Calculated properties

r2SCAN+rVV10 gives Cs<sub>2</sub>TlSb<sub>2</sub>Cl<sub>9</sub> (#164) an average Bader volume of Cs of 37.4 Å3, an average Bader volume of Tl of 36.2 Å3, an average Bader volume of Sb of 17.9 Å3 and an average Bader volume of Cl of 32.2 Å3.